With r2SCAN+rVV10, we obtain for MgO6Sn2W in R3m a magnetic moment of 0.00 Bohr magnetons per atom. With r2SCAN+U, we obtain for AgCaCrF6 in P-31c (remark: the magnetic order is undecided) a magnetic moment of 0.33 Bohr magnetons per atom. With r2SCAN+rVV10, we obtain for strontium hydride chloride in P4/nmm a magnetic moment of 0.00 Bohr magnetons per atom. Calculations on Y166 in P6/mmm with r2SCAN+rVV10 (remark: the magnetic order is undecided) yield a magnetic moment of 1.57 Bohr magnetons per atom. Calculations on yttrium(III) chloride in C2/m with r2SCAN+D4 yield a magnetic moment of 0.00 Bohr magnetons per atom. With DFT-r2SCAN, we obtain for Cs2HNbO3 in Cm a magnetic moment of 0.00 Bohr magnetons per atom. With DFT-r2SCAN, we obtain for monoclinic molybdenum(IV) oxide a magnetic moment of 0.00 Bohr magnetons per atom. With DFT-HSE06, we obtain for Li10Cu2BN5 in R-3m a magnetic moment of 0.00 Bohr magnetons per atom. Calculations on Co7La2O2S8 in P-4m2 with DFT-r2SCAN yield a magnetic moment of 0.00 Bohr magnetons per atom. Calculations on Cd3AsI3 in Pm with r2SCAN+rVV10 yield a magnetic moment of 0.00 Bohr magnetons per atom. Calculations on CaNi12 in I4/mmm with DFT-r2SCAN yield a magnetic moment of 0.61 Bohr magnetons per atom. With r2SCAN+U, we obtain for Li3O8V4 in C2/m a magnetic moment of 0.00 Bohr magnetons per atom. With r2SCAN+rVV10, we obtain for Ag3CsSe2 in C2/m a magnetic moment of 0.00 Bohr magnetons per atom. With DFT-r2SCAN, we obtain for Al9Mn8Si7 in P4mm (remark: the magnetic order is undecided) a magnetic moment of 0.10 Bohr magnetons per atom. Calculations on EuOCl in R-3m with DFT-r2SCAN yield a magnetic moment of 2.00 Bohr magnetons per atom. Calculations on Ra2FeTaO6 in P4/mmm with r2SCAN+U yield a magnetic moment of 0.00 Bohr magnetons per atom. Calculations on KSmO2 in R-3m with r2SCAN+rVV10 (remark: 4f moments left out) yield a magnetic moment of 0.00 Bohr magnetons per atom. Calculations on Pd5Pt2Rh in I4/mmm with DFT-PBE yield a magnetic moment of 0.00 Bohr magnetons per atom. With DFT-r2SCAN, we obtain for half-Heusler AlGeLi a magnetic moment of 0.00 Bohr magnetons per atom. Calculations on B4NbV in P6/mmm with DFT-r2SCAN yield a magnetic moment of 0.00 Bohr magnetons per atom. Calculations on O3Sc2Sn2Th2 in I4/mmm with DFT-r2SCAN yield a magnetic moment of 0.00 Bohr magnetons per atom. Calculations on Ba2BiO6Ta in C2/m with DFT-HSE06 yield a magnetic moment of 0.00 Bohr magnetons per atom. With DFT-r2SCAN, we obtain for BaN2Ta in P4/nmm a magnetic moment of 0.00 Bohr magnetons per atom. With DFT-r2SCAN, we obtain for Al9BaFe2 in P6/mmm a magnetic moment of 0.00 Bohr magnetons per atom. With DFT-r2SCAN, we obtain for LiMnF4 in I41md a magnetic moment of 0.67 Bohr magnetons per atom. Calculations on AcO4V in I41/amd with DFT-r2SCAN yield a magnetic moment of 0.00 Bohr magnetons per atom. Calculations on tetragonal thallium indium selenide with DFT-PBE yield a magnetic moment of 0.00 Bohr magnetons per atom. Calculations on Fe5O8 in F-43m with r2SCAN+U yield a magnetic moment of 1.08 Bohr magnetons per atom. Calculations on AuMn4 in I4/mmm with DFT-r2SCAN yield a magnetic moment of 0.00 Bohr magnetons per atom. Calculations on Fe6Ge5 in C2/m with DFT-r2SCAN yield a magnetic moment of 1.15 Bohr magnetons per atom. With DFT-PBE, we obtain for Ti5SnS4 in R-3m a magnetic moment of 0.00 Bohr magnetons per atom. Calculations on MnPd3Al2 in P-3m1 with DFT-r2SCAN yield a magnetic moment of 0.00 Bohr magnetons per atom.